Calculated properties

r2SCAN ΔSCF on r2SCAN+rVV10 geometries predicts that a C atom (in C6H4N3; bonded to N and 2 C; one of 2 alike) of reacted benzotriazole (split into C6H4N3 (on Zr) and H (on O)) on hydroxylated (1̄11) surface of monoclinic ZrO₂ with 4.5 bridging OH groups per nm² (θ = 0.75 nm⁻²) (remark: not checked against measurements; other products may be lower) has a core-level C 1s binding-energy shift (relative to C bonded to N and 2 C in gaseous benzotriazole, a mean over 2 such atoms) of -1.28 eV, an initial-state part of the C 1s shift (relative to C bonded to N and 2 C in gaseous benzotriazole, a mean over 2 such atoms) of -0.11 eV and a final-state (screening) part of the C 1s shift (relative to C bonded to N and 2 C in gaseous benzotriazole, a mean over 2 such atoms) of -1.17 eV.
r2SCAN ΔSCF on r2SCAN+rVV10 geometries gives a C atom (bonded to 3 H and C; 2.7 Å above the adsorbate-free surface's top heavy atom) of intact adsorbed GaEt3 on OH/NH-terminated β-Si₃N₄(0001) with 6.0 OH nm⁻² and 6.0 NH nm⁻² (θ = 0.67 nm⁻²) (remark: not checked against measurements; the surface is metastable, as it has a lower form) a C 1s BE shift from TEGa vapor (reference atom: C bonded to 3 H and C) of -1.03 eV, an initial-state part of the C 1s shift (relative to C bonded to 3 H and C in gaseous GaEt3) of -0.17 eV and a final-state contribution to the C 1s core-level binding-energy shift relative to C bonded to 3 H and C in gas-phase GaEt3 of -0.86 eV.
r2SCAN ΔSCF on r2SCAN+rVV10 geometries gives a C atom (in C4H12NSi; bonded to 3 H and N; one of 2 alike) of the adsorbed product of the step O-H* + SiMe2(NMe2)2 → O-SiMe2(NMe2)* + HNMe2 on non-crystalline SiO₂ carrying 4.1 OH per nm² of surface (θ = 0.69 nm⁻²) (remark: not checked against measurements; one small patch, and a learned potential made the glass; the surface is metastable, as it has a lower form; the product may have lower forms) a C 1s core-electron binding energy shift (ΔCEBE) from C with 3 H and one N as bonded neighbors in an isolated Me2Si(NMe2)2 molecule of 0.21 eV.
RPBE ΔSCF on r2SCAN+rVV10 geometries predicts that a C atom (bonded to 3 H and N; one of 8 alike) of intact adsorbed Zr(NMe2)4 on clean Mo(110) (θ = 0.89 nm⁻²) (remark: not checked against measurements) has a core-level C 1s binding-energy shift (relative to C bonded to 3 H and N in gaseous Zr(NMe2)4, a mean over 8 such atoms, after adding the adsorbate-free surface's work function) of -0.81 eV.
PBEsol ΔSCF on r2SCAN+rVV10 geometries predicts that a C atom (bonded to H and 2 C, and to Ti of the surface; one of 2 alike) of intact adsorbed CoCp(CO)2 on pristine TiN(100) (θ = 0.86 nm⁻²) (remark: not checked against measurements; partly dissociated, with a bond stretched by over 18%) has a core-level C 1s binding-energy shift (relative to C bonded to H, 2 C and Co in gaseous CoCp(CO)2, after adding the adsorbate-free surface's work function) of -3.76 eV.
PBEsol ΔSCF on r2SCAN+rVV10 geometries gives a C atom (bonded to H, 2 C and Zr, and to Ru of the surface) of intact adsorbed ZrCp(NMe2)3 on clean Ru(0001) (θ = 0.99 nm⁻²) (remark: not checked against measurements; partly dissociated, with a bond stretched by over 18%) a core-level C 1s binding-energy shift (relative to C bonded to H, 2 C and Zr in gaseous ZrCp(NMe2)3, after adding the adsorbate-free surface's work function) of -0.08 eV.
PBEsol ΔSCF on r2SCAN+rVV10 geometries gives a C atom (in C5H7O; bonded to 2 C and O, and to 2 Ti of the surface) of reacted acetylacetone (enol) (split into C5H7O (on Ti), O (on Ti) and H (on Ti)) on clean Ti(0001) (θ = 0.84 nm⁻²) (remark: not checked against measurements; other products may be lower) a core-level C 1s binding-energy shift (relative to C bonded to O and 2 C in gaseous Hacac, 1.31, 1.38 and 1.49 Å from its heavy neighbours, after adding the adsorbate-free surface's work function) of -2.75 eV.
HSE06 ΔSCF on r2SCAN+rVV10 geometries predicts that a C atom (in C5H9N2, which has no bond to the surface; bonded to H, C and N; one of 2 alike) of reacted 1,3-dimethylimidazol-2-ylidene (turned into C5H9N2 (with H from the slab, with no bond to the surface)) on hydroxylated anatase TiO2(001), with 4.7 terminal OH per nm² (coverage 0.78 per nm²) (remark: not checked against measurements; the real surface's full reconstruction is left out; other products may be lower) has a core-level C 1s binding-energy shift (relative to C bonded to H, C and N in gaseous IMe) of 1.58 eV.
r2SCAN ΔSCF on r2SCAN+rVV10 geometries gives a C atom (bonded to H and 2 C; one of 3 alike) of intact adsorbed HfCp(NMe2)3 on hydroxylated monoclinic HfO2(001), with 7.6 bridging OH per nm² (coverage 0.95 per nm²) (remark: not checked against measurements; partly dissociated, with a bond stretched by over 18%; at best metastable, as a reacted form is lower) a carbon 1s core-electron binding energy shift (ΔCEBE) relative to C bonded to H, 2 C and Hf in tris(dimethylamino)cyclopentadienyl hafnium vapor of -1.50 eV, an initial-state part of the C 1s shift (relative to C bonded to H, 2 C and Hf in gaseous HfCp(NMe2)3) of -0.34 eV and a final-state shift ΔEf of the C 1s level relative to C bonded to H, 2 C and Hf in gaseous (C5H5)Hf(NMe2)3 of -1.16 eV.
HSE06 ΔSCF on r2SCAN+rVV10 geometries predicts that a C atom (in C10H31N5Ta; bonded to 3 H and N; one of 10 alike) of reacted Ta(NMe2)5 (turned into C10H31N5Ta (with H from the slab, on O)) on non-crystalline Al₂O₃ carrying 7.2 OH per nm² of surface (θ = 0.45 nm⁻²) (remark: not checked against measurements; one small patch, and a learned potential made the glass; the surface is metastable, as it has a lower form; other products may be lower) has a C 1s BE shift, ref. C bonded to 3 H and N in gaseous Ta(NMe2)5 of -0.02 eV.
HSE06 ΔSCF on r2SCAN+rVV10 geometries predicts that a C atom (in C4H10Ga; bonded to 2 H, C and Ga; one of 2 alike) of reacted GaEt3 (split into C4H10Ga (on O) and C2H5 (on Zn)) on hydroxyl-terminated wurtzite ZnO(0001) with bridging OH at a surface density of 5.6 nm⁻² (θ = 0.92 nm⁻²) (remark: not checked against measurements; the slab has an unscreened polarization field; other products may be lower) has a C 1s BE shift from C bonded to 2 H, C and Ga in gaseous GaEt3 of -2.75 eV.
RPBE ΔSCF on r2SCAN+rVV10 geometries gives a C atom (bonded to 3 H and C; one of 4 alike) of intact adsorbed Si(OEt)4 on clean c-TaN(100) with a distorted structure (θ = 0.65 nm⁻²) (remark: not checked against measurements; the thin slab distorts; the surface is metastable, as it has a lower form; the slab is probably too thin, so it may be 0.4 eV off; the hole is probably overscreened in this small cell) a core-level C 1s binding-energy shift (relative to C bonded to 3 H and C in gaseous Si(OEt)4, after adding the adsorbate-free surface's work function) of -1.26 eV.
PBEsol ΔSCF on r2SCAN+rVV10 geometries predicts that a C atom (in C6H19AlN3; bonded to 3 H and N; C-N 1.48 Å; one of 2 alike) of reacted Al(NMe2)3 (turned into C6H19AlN3 (with H from the slab, on O)) on Si(100)-(2×1), with one OH and one H on each dimer, and every OH on the same side of the row (coverage 0.85 per nm²) (remark: not checked against measurements; the surface is metastable, as it has a lower form; other products may be lower) has a C 1s core-level shift vs. C bonded to 3 H and N in gaseous tris(dimethylamido)aluminum of 0.04 eV.
HSE06 ΔSCF on r2SCAN+rVV10 geometries predicts that a C atom (in C2H5Zn; bonded to 3 H and C) of the adsorbed product of the step N-H* + ZnEt2 → N-ZnEt* + C2H6 on AlN(101̄0) with coadsorbed NH₂ and H, one on each first-layer Al and N atom, respectively (θ = 1.08 nm⁻²) (remark: not checked against measurements; the product may have lower forms) has a C 1s binding energy shift vs. C bonded to 3 H and C in gas-phase DEZ of -1.19 eV.
PBEsol ΔSCF on r2SCAN+rVV10 geometries predicts that a C atom (in C2H5Zn; bonded to 3 H and C) of the adsorbed product of the step ZnEt2 → ZnEt* + Et* on clean Cu(110) (θ = 0.93 nm⁻²) (remark: not checked against measurements; the product may have lower forms) has a C 1s core-level shift vs. C bonded to 3 H and C in gaseous DEZ (adsorbate-free surface work function added) of -1.60 eV.
PBEsol ΔSCF on r2SCAN geometries predicts that C on Si's site next to vanadium (V, which isn't a vacancy) on Si's site in 4H-SiC (P63mc) (4H polytype, charge +1, on the Si site with 4 C at 1.88 to 1.89 Å and the Si site with 4 C at 1.89 to 1.90 Å, atom: C with 4 C at 1.66 to 1.67 Å, part of the defect) (remark: such values missed their lab check) has a C 1s XPS chemical shift vs. the mean of all carbon sites in the defect-free crystal of 3.63 eV.
r2SCAN ΔSCF on r2SCAN+rVV10 geometries gives a C atom (in C3NiO3; bonded to O and Ni; one of 3 alike) of the adsorbed product of the step Ni(CO)4 → Ni(CO)3* + CO* on clean Al(111) (θ = 0.91 nm⁻²) (remark: not checked against measurements; the product may have lower forms) a C 1s BE shift (adsorbate-free surface WF added, ref. C bound to O and Ni in Ni(CO)₄ gas) of -3.46 eV, an initial-state part of the C 1s shift (relative to C bonded to O and Ni in gaseous Ni(CO)4, after adding the adsorbate-free surface's work function) of -0.12 eV and a final-state (screening) part of the C 1s shift (relative to C bonded to O and Ni in gaseous Ni(CO)4, after adding the adsorbate-free surface's work function) of -3.34 eV.
r2SCAN ΔSCF on r2SCAN+rVV10 geometries predicts that a C atom (bonded to 3 H and N; one of 2 alike) of intact adsorbed SiMe3(NMe2) on bare Ta(110) (coverage 0.81 per nm²) (remark: not checked against measurements) has a core-level C 1s binding-energy shift (relative to C bonded to 3 H and N in gaseous SiMe3(NMe2), after adding the adsorbate-free surface's work function) of -0.42 eV, an initial-state term of the carbon 1s core-level shift (CLS) after adding the adsorbate-free surface's work function, taking carbon bonded to 3 H and N in an isolated (CH₃)₃SiN(CH₃)₂ molecule as zero of 2.00 eV and a final-state contribution to the C 1s core-level shift relative to C bonded to 3 H and N in gas-phase SiMe3(NMe2) (work function of the adsorbate-free surface added) of -2.42 eV.
PBEsol ΔSCF on r2SCAN+rVV10 geometries predicts that a C atom (in C2H5N; bonded to 2 H and N, and to Ru of the surface) of reacted Ta(NMe2)5 (split into C8H24N4Ta (on Al and Ru), C2H5N (on Al and Ru) and H (on Ru)) on pristine RuAl(110) (θ = 1.00 nm⁻²) (remark: not checked against measurements; other products may be lower) has a C 1s BE shift (adsorbate-free surface WF added, ref. C bonded to 3 H and N in PDMAT gas) of -0.93 eV.
HSE06 ΔSCF predicts that a C atom (bonded to 3 Si at 1.77 to 1.78 Å; 2.1 Å from the defect's centre; 5.1 Å into the 4H-SiC from the interface) at a Si vacancy (charge -3; spin moment 1 μB; 6.8 Å into the 4H-SiC from the interface) in a stack of SiO₂-covered 4H-SiC(112̄0) (remark: atoms' shifts narrowly missed their lab check; one small model of the interface; the mean of any spin-split line) has a C 1s core-level shift relative to the mean binding energy inside defect-free 4H-SiC of -3.14 eV.
PBEsol ΔSCF on r2SCAN+rVV10 geometries predicts that a C atom (in C2H6Al; bonded to 3 H and Al; one of 2 alike) of the adsorbed product of the step AlMe3 → AlMe2* + Me* on bare Au(111) (coverage 0.86 per nm²) (remark: not checked against measurements; the real surface's full reconstruction is left out; the product may have lower forms) has a ΔBE(C 1s) vs. C bonded to 3 H and Al in AlMe3(g) (adsorbate-free surface work function added) of -1.44 eV.
PBEsol ΔSCF on r2SCAN+rVV10 geometries gives a C atom (in CH3; bonded to 3 H, and to 3 Co of the surface; one of 3 alike) of the adsorbed product of the step AlMe* → Al* + Me* (earlier: AlMe3 monomer dissociates at its bond to Me, then the fragment gives Me to the face) on clean Co(0001) (θ = 1.19 nm⁻²) (remark: not checked against measurements; the product may have lower forms) a ΔBE(C 1s) vs. C bonded to 3 H and Al in AlMe3(g) (adsorbate-free surface work function added) of -0.42 eV.
PBEsol ΔSCF on r2SCAN+rVV10 geometries gives a C atom (in C9H15Pt; bonded to H, 2 C and Pt, and to Pt of the surface) of the adsorbed product of the step Pt(MeCp)Me3 → C9H15Pt* + H* (Pt(MeCp)Me3 dissociates at a C-H bond of the ring's methyl) on Pt(111), with a quarter layer of O in fcc hollows (2×2) (coverage 0.94 per nm²) (remark: not checked against measurements; the program warned about the relaxation's electronic state; the product may have lower forms) a core-level C 1s binding-energy shift (relative to C bonded to H, 2 C and Pt in gaseous Pt(MeCp)Me3, C-C 1.43 Å, C-Pt 2.33 Å, after adding the adsorbate-free surface's work function) of -0.04 eV.
HSE06 ΔSCF on r2SCAN+rVV10 geometries predicts that a C atom (in CO; bonded to O, and to N and Si of the surface) of reacted CO (turned into CH2NO (with NH2 from the slab, on Si)) on a-Si₂N₂O whose surface holds 1.7 NH₂, 3.4 OH and 3.4 NH per nm² (θ = 0.85 nm⁻²) (remark: not checked against measurements; one small patch, and a learned potential made the glass; the surface is metastable, as it has a lower form; other products may be lower; less sure, as electrons probably drifted into a level that the hole pulls down) has an EB(C 1s) − EB(C 1s, C bonded to O in CO gas) of -3.97 eV.
HSE06 ΔSCF on r2SCAN+rVV10 geometries predicts that a C atom (in C12H33N4Zr; bonded to 2 H, N and C; one of 4 alike) of reacted Zr(NEtMe)4 (turned into C12H33N4Zr (with H from the slab, on Ga and O)) on non-crystalline InGaZnO₄ carrying 6.9 OH per nm² of surface (θ = 0.43 nm⁻²) (remark: not checked against measurements; one small patch, and a learned potential made the glass; the surface is metastable, as it has a lower form; other products may be lower) has a ΔEB C 1s (ref. C bonded to 2 H, N and C in gaseous TEMAZ) of -0.50 eV.